Simulation summary

Task: estimate the r²SCAN+rVV10 result for Cr2VTe6 [C2/m].
Answer: logarithmic derivative of the magnetic moment with respect to volume 0.35 and bulk modulus (K) 34.7 GPa

Task: estimate the r2SCAN result for Hf3Ti3CoTe2 [P-62m].
Answer: logarithmic derivative of the magnetic moment with respect to volume 7.30 and bulk modulus (K) 131 GPa

Task: estimate the r2SCAN result for Zr2CoPt9 [P4/mmm].
Answer: logarithmic derivative of the magnetic moment with respect to volume 0.43 and bulk modulus (K) 238 GPa

Task: estimate the r2SCAN result for CoS (cobalt monosulfide) [P63/m].
Answer: logarithmic derivative of the magnetic moment with respect to volume 3.41 and bulk modulus (K) 26.8 GPa

Task: estimate the r2SCAN result for Fe4Zn [Fmmm].
Answer: logarithmic derivative of the magnetic moment with respect to volume 0.50 and bulk modulus (K) 158 GPa

Q: What does r2SCAN give for Mn3N [Amm2]?
A: The logarithmic derivative of the magnetic moment with respect to volume is 0.69 and the bulk modulus (K) is 102 GPa.

Task: estimate the r2SCAN result for FeRh4Ga3 [P4/mmm].
Answer: logarithmic derivative of the magnetic moment with respect to volume 0.42 and bulk modulus (K) 215 GPa

Task: estimate the r2SCAN result for DyFeC2 [Amm2] (remark: 4f moments left out).
Answer: logarithmic derivative of the magnetic moment with respect to volume 1.70 and bulk modulus (K) 145 GPa